Calculated properties

r²SCAN predicts that Pd2 Sc1 Zn2 Zr1 in P-3m1, #164 has an energy of formation of -0.61 eV/atom. r²SCAN predicts that Ga4 Ni5 Y2 in Fmmm, #69 has an energy of formation of -0.52 eV/atom. r2SCAN+rVV10 predicts that La6 S3 Se2 Si1 in C2/m, #12 has an energy of formation of -2.14 eV/atom. r²SCAN gives Ag1 Hf1 In2 in P4/mmm, #123 an energy of formation of -0.13 eV/atom. r²SCAN gives Ag7 In2 Mg1 Sn2 in I4/mmm, #139 an energy of formation of 0.05 eV/atom. r2SCAN+rVV10 predicts that Be1 K1 Sb1 Se3 in P2$_1$/m, #11 has an energy of formation of -0.80 eV/atom. r²SCAN gives Al1 Ca1 Ga1 Ir1 in C2/m, #12 an energy of formation of -0.72 eV/atom. r²SCAN predicts that NiPt5 in Cmmm has an energy of formation of -0.03 eV/atom. r2SCAN+rVV10 predicts that Ba3BPS7 in Pnma has an energy of formation of -1.60 eV/atom. r2SCAN+rVV10 predicts that C$_{11}$H$_{12}$ClN in P2$_1$, #4 has an energy of formation of -0.14 eV/atom. r²SCAN gives Pd5Ag4 in I4/mmm an energy of formation of -0.06 eV/atom. r2SCAN+U predicts that pyroxene CaMnGe$_2$O$_6$ has an energy of formation of -2.33 eV/atom.